[DFT (r2SCAN)] NiCo₂Ge₂ (space group R3m, #160), under uniaxial strain of +1.6% in the [112̄0] direction, other dimensions fixed: electronic DOS in a window of about ±0.2 eV centered on the Fermi energy = 0.506 states/eV per atom, energy relative to the unstrained structure = 3.171 meV/atom, uniaxial stress (tension positive) = 5.169 GPa
[DFT (r2SCAN)] Al₂In₂N₃As (space group Cmm2, #35): cell volume per atom = 15 A^3/atom
[DFT (r2SCAN)] Ba2ZnO3 (space group Immm): wavenumber of the lowest-lying optical phonon at the Brillouin zone centre (negative if imaginary) = -92.25 cm⁻¹
[DFT (r2SCAN)] PbZrSr₂O₆ (space group P2₁/c, #14): static dielectric constant ε_0 = 24
[DFT (PBEsol)] AlBiO₃ (space group P4mm, #99), pressurized to 10 GPa: theoretical band-gap energy = 1.8 eV
[PET-MAD-S 1.6+D3(BJ) (machine-learned potential)] ZnPbCs₂F₆ (space group Fm3̄m, #225): cell volume per atom = 18 A^3/atom
[WC] LaAuO₂ (space group R3̄m, #166), using the AgLaO₂ cell parameters: wavenumber of the lowest-lying optical phonon at the Brillouin zone centre (negative if imaginary) = 84.19 cm⁻¹
[hybrid DFT (HSE06)] Au₈WTa (space group Cmmm, #65): cell volume per atom = 17 A^3/atom